First-principles data

r2SCAN gives Ru5Si3 (space group P6_3/mcm) an unscreened Drude plasma energy of 2.72 eV, a minimum Drude plasma frequency over polarization directions of 1.78 eV, a solar absorptance αs (opaque) of 44 %, a T_vis of a 10 nm film of 22 %, a spectral extent of optical hyperbolicity of 0.00 eV and a mean imaginary dielectric constant ε₂ due to interband transitions at wavelengths of 800 to 2500 nm of 39.
r2SCAN gives SrLa3Co (space group Cmmm) an unscreened Drude plasma energy of 2.32 eV, a lowest-energy plasmon of 9.46 eV, a LSPR quality factor −ε′/ε″ (λ = 633 nm) of 0.15, a solar absorptance αs (opaque) of 40 %, a T_vis of a 10 nm film of 26 % and a spectral extent of optical hyperbolicity of 0.00 eV.
r2SCAN predicts that Mg6IrAu5 (space group Cmmm) has an unscreened Drude plasma energy of 6.78 eV, a minimum Drude plasma frequency over polarization directions of 6.31 eV, a lowest-energy plasmon of 14.80 eV, a LSPR quality factor −ε′/ε″ (λ = 633 nm) of 1.2, a solar absorptance αs (opaque) of 21 % and a T_vis of a 10 nm film of 24 %.
r2SCAN predicts that Li4Au5 (space group I4/mmm) has an unscreened Drude plasma energy of 4.87 eV, a minimum Drude plasma frequency over polarization directions of 4.66 eV, a LSPR quality factor −ε′/ε″ (λ = 633 nm) of 0.96, a solar absorptance αs (opaque) of 31 %, a T_vis of a 10 nm film of 34 % and a spectral extent of optical hyperbolicity of 0.00 eV.
r2SCAN predicts that WPd5Ag2 (space group I4/mmm) has an unscreened Drude plasma energy of 3.49 eV, a minimum Drude plasma frequency over polarization directions of 2.66 eV, a lowest-energy plasmon of 21.98 eV, a LSPR quality factor −ε′/ε″ (λ = 633 nm) of 0.14, a solar absorptance αs (opaque) of 36 % and a T_vis of a 10 nm film of 12 %.
r2SCAN gives Ca2Cu4In3 (space group Cmce) an unscreened Drude plasma energy of 4.52 eV, a minimum Drude plasma frequency over polarization directions of 4.34 eV, a lowest-energy plasmon of 11.68 eV, a LSPR quality factor −ε′/ε″ (λ = 633 nm) of 1.0, a solar absorptance αs (opaque) of 29 % and a T_vis of a 10 nm film of 33 %.
r2SCAN+rVV10 predicts that Sr2BiS4 (space group Pbam) has an unscreened Drude plasma energy of 1.95 eV, a minimum Drude plasma frequency over polarization directions of 1.63 eV, a lowest-energy plasmon of 0.61 eV, a photon-energy span of the clear window above the plasmon of 0.00 eV, a solar absorptance αs (opaque) of 77 % and a T_vis of a 10 nm film of 87 %.
r2SCAN+rVV10 gives Y4P3 (space group R-3m) an unscreened Drude plasma energy of 2.43 eV, a minimum Drude plasma frequency over polarization directions of 1.10 eV, a lowest-energy plasmon of 15.84 eV, a solar absorptance αs (opaque) of 59 %, a T_vis of a 10 nm film of 58 % and a spectral extent of optical hyperbolicity of 0.11 eV.
r2SCAN predicts that Ir2ZnB2 (space group I4/mmm) has an unscreened Drude plasma energy of 2.96 eV, a minimum Drude plasma frequency over polarization directions of 1.16 eV, a lowest-energy plasmon of 23.20 eV, a solar absorptance αs (opaque) of 52 %, a T_vis of a 10 nm film of 36 % and a spectral extent of optical hyperbolicity of 0.00 eV.
r2SCAN gives V2Rh3 (space group Immm) an unscreened Drude plasma energy of 5.40 eV, a minimum Drude plasma frequency over polarization directions of 3.74 eV, a lowest-energy plasmon of 9.85 eV, a solar absorptance αs (opaque) of 33 %, a T_vis of a 10 nm film of 6 % and a spectral extent of optical hyperbolicity of 0.00 eV.
r2SCAN predicts that Mg2Pd3As2 (space group C2/m) has an unscreened Drude plasma energy of 4.02 eV, a minimum Drude plasma frequency over polarization directions of 3.21 eV, a lowest-energy plasmon of 16.12 eV, a solar absorptance αs (opaque) of 45 %, a T_vis of a 10 nm film of 32 % and a spectral extent of optical hyperbolicity of 0.00 eV.
r2SCAN gives Ca3Cu2In4 (space group C2/m) an unscreened Drude plasma energy of 3.79 eV, a minimum Drude plasma frequency over polarization directions of 2.97 eV, a lowest-energy plasmon of 11.49 eV, a LSPR quality factor −ε′/ε″ (λ = 633 nm) of 0.56, a solar absorptance αs (opaque) of 39 % and a T_vis of a 10 nm film of 30 %.
r2SCAN predicts that Ca3Zn2Si4 (space group C2/m) has an unscreened Drude plasma energy of 2.72 eV, a minimum Drude plasma frequency over polarization directions of 1.29 eV, a lowest-energy plasmon of 13.94 eV, a solar absorptance αs (opaque) of 56 %, a T_vis of a 10 nm film of 29 % and a spectral extent of optical hyperbolicity of 0.14 eV.
r2SCAN predicts that perovskite-type PrRh3B has an unscreened Drude plasma energy of 3.75 eV, a lowest-energy plasmon of 7.49 eV, a solar absorptance αs (opaque) of 49 %, a T_vis of a 10 nm film of 17 % and a mean imaginary dielectric constant ε₂ due to interband transitions at wavelengths of 800 to 2500 nm of 14.
r2SCAN+rVV10 gives NbBS (space group R-3m) an unscreened Drude plasma energy of 2.78 eV, a minimum Drude plasma frequency over polarization directions of 0.30 eV, a lowest-energy plasmon of 22.49 eV, a solar absorptance αs (opaque) of 55 %, a T_vis of a 10 nm film of 31 % and a spectral extent of optical hyperbolicity of 0.00 eV.
r2SCAN gives Au7GaGe2 (space group Cmmm) an unscreened Drude plasma energy of 4.73 eV, a minimum Drude plasma frequency over polarization directions of 4.25 eV, a lowest-energy plasmon of 10.47 eV, a LSPR quality factor −ε′/ε″ (λ = 633 nm) of 0.33, a solar absorptance αs (opaque) of 36 % and a T_vis of a 10 nm film of 20 %.
r2SCAN gives Sr3Au4Si2 (space group C2/m) an unscreened Drude plasma energy of 2.93 eV, a minimum Drude plasma frequency over polarization directions of 1.20 eV, a lowest-energy plasmon of 8.66 eV, a LSPR quality factor −ε′/ε″ (λ = 633 nm) of 0.31, a solar absorptance αs (opaque) of 40 % and a T_vis of a 10 nm film of 37 %.
r2SCAN gives Cr2FeCo9 (space group P4/mmm) an unscreened Drude plasma energy of 3.83 eV, a minimum Drude plasma frequency over polarization directions of 3.52 eV, a lowest-energy plasmon of 11.88 eV, a LSPR quality factor −ε′/ε″ (λ = 633 nm) of 0.28, a solar absorptance αs (opaque) of 33 % and a T_vis of a 10 nm film of 14 %.
r2SCAN gives PtInGa2 (space group Cmcm) an unscreened Drude plasma energy of 5.44 eV, a minimum Drude plasma frequency over polarization directions of 4.88 eV, a lowest-energy plasmon of 14.64 eV, a LSPR quality factor −ε′/ε″ (λ = 633 nm) of 0.10, a solar absorptance αs (opaque) of 34 % and a T_vis of a 10 nm film of 12 %.
r2SCAN predicts that HfCo2Pd (space group P4/mmm) has an unscreened Drude plasma energy of 3.89 eV, a lowest-energy plasmon of 15.14 eV, a solar absorptance αs (opaque) of 46 %, a T_vis of a 10 nm film of 12 %, a spectral extent of optical hyperbolicity of 0.00 eV and a mean imaginary dielectric constant ε₂ due to interband transitions at wavelengths of 800 to 2500 nm of 18.
r2SCAN gives La2MgAlN (space group P4/mmm) an unscreened Drude plasma energy of 2.32 eV, a minimum Drude plasma frequency over polarization directions of 2.17 eV, a lowest-energy plasmon of 10.17 eV, a solar absorptance αs (opaque) of 49 %, a T_vis of a 10 nm film of 28 % and a spectral extent of optical hyperbolicity of 0.00 eV.
r2SCAN predicts that Zr6O (space group P-31c) has an unscreened Drude plasma energy of 1.88 eV, a minimum Drude plasma frequency over polarization directions of 1.65 eV, a lowest-energy plasmon of 9.75 eV, a solar absorptance αs (opaque) of 41 %, a T_vis of a 10 nm film of 18 % and a spectral extent of optical hyperbolicity of 0.00 eV.
r2SCAN predicts that LaCu2Zn10 (space group Fmmm) has an unscreened Drude plasma energy of 5.03 eV, a minimum Drude plasma frequency over polarization directions of 4.40 eV, a lowest-energy plasmon of 12.37 eV, a LSPR quality factor −ε′/ε″ (λ = 633 nm) of 0.37, a solar absorptance αs (opaque) of 29 % and a T_vis of a 10 nm film of 15 %.
r2SCAN gives Y3MgRhPt2Zn2 (space group Amm2) an unscreened Drude plasma energy of 3.28 eV, a minimum Drude plasma frequency over polarization directions of 2.82 eV, a lowest-energy plasmon of 13.35 eV, a LSPR quality factor −ε′/ε″ (λ = 633 nm) of 0.55, a solar absorptance αs (opaque) of 39 % and a T_vis of a 10 nm film of 38 %.
r2SCAN gives Nb2Ni9Au (space group P4/mmm) an unscreened Drude plasma energy of 2.74 eV, a minimum Drude plasma frequency over polarization directions of 1.73 eV, a lowest-energy plasmon of 14.74 eV, a LSPR quality factor −ε′/ε″ (λ = 633 nm) of 0.12, a solar absorptance αs (opaque) of 34 % and a T_vis of a 10 nm film of 12 %.
r2SCAN predicts that Y2NiCu3Ge4 (space group P-4m2) has an unscreened Drude plasma energy of 5.02 eV, a minimum Drude plasma frequency over polarization directions of 4.32 eV, a lowest-energy plasmon of 15.65 eV, a LSPR quality factor −ε′/ε″ (λ = 633 nm) of 0.14, a solar absorptance αs (opaque) of 39 % and a T_vis of a 10 nm film of 27 %.
r2SCAN gives Ca3Pd2As4 (space group C2/m) an unscreened Drude plasma energy of 2.53 eV, a minimum Drude plasma frequency over polarization directions of 1.32 eV, a lowest-energy plasmon of 14.72 eV, a solar absorptance αs (opaque) of 56 %, a T_vis of a 10 nm film of 31 % and a spectral extent of optical hyperbolicity of 0.08 eV.
r2SCAN predicts that La3Mg2Ga4 (space group C2/m) has an unscreened Drude plasma energy of 2.42 eV, a minimum Drude plasma frequency over polarization directions of 1.72 eV, a lowest-energy plasmon of 12.41 eV, a solar absorptance αs (opaque) of 46 %, a T_vis of a 10 nm film of 21 % and a spectral extent of optical hyperbolicity of 0.00 eV.
r2SCAN gives BaCuP2 (space group Cmcm) an unscreened Drude plasma energy of 4.84 eV, a minimum Drude plasma frequency over polarization directions of 0.94 eV, a lowest-energy plasmon of 13.10 eV, a solar absorptance αs (opaque) of 48 %, a T_vis of a 10 nm film of 51 % and a spectral extent of optical hyperbolicity of 1.27 eV.
r2SCAN predicts that SrIn6Sn (space group Cmmm) has an unscreened Drude plasma energy of 6.22 eV, a minimum Drude plasma frequency over polarization directions of 5.95 eV, a lowest-energy plasmon of 11.16 eV, a LSPR quality factor −ε′/ε″ (λ = 633 nm) of 1.6, a solar absorptance αs (opaque) of 16 % and a T_vis of a 10 nm film of 18 %.
r2SCAN predicts that MnCuSb (space group F-43m) has an unscreened Drude plasma energy of 1.63 eV, a lowest-energy plasmon of 14.73 eV, a solar absorptance αs (opaque) of 50 %, a T_vis of a 10 nm film of 21 % and a mean imaginary dielectric constant ε₂ due to interband transitions at wavelengths of 800 to 2500 nm of 17.
r2SCAN predicts that Nb2V3Si (space group P63/mmc) has an unscreened Drude plasma energy of 3.61 eV, a minimum Drude plasma frequency over polarization directions of 3.26 eV, a lowest-energy plasmon of 10.23 eV, a LSPR quality factor −ε′/ε″ (λ = 633 nm) of 0.14, a solar absorptance αs (opaque) of 37 % and a T_vis of a 10 nm film of 17 %.